Simulation summary

Cl$_2$KNa (R$\bar{3}$m) by r2SCAN with spin-orbit coupling => Δ$_{SO}$ (r2SCAN+SOC) 0.124 eV, r2SCAN spin splitting at the valence band maximum 0.000 meV, r2SCAN Rashba coefficient α$_R$ at the valence band maximum 0.00 eV Å, r2SCAN spin splitting at the conduction band minimum 0.000 meV, α$_R$ (CBM, r2SCAN) 0.00 eV Å
KLi2LaAs2 (P-3m1) by r2SCAN with spin-orbit coupling => Δ$_{SO}$ (r2SCAN+SOC) 0.246 eV, r2SCAN spin splitting at the valence band maximum 0.000 meV, r2SCAN Rashba coefficient α$_R$ at the valence band maximum 0.00 eV Å, r2SCAN spin splitting at the conduction band minimum 0.000 meV, α$_R$ (CBM, r2SCAN) 0.00 eV Å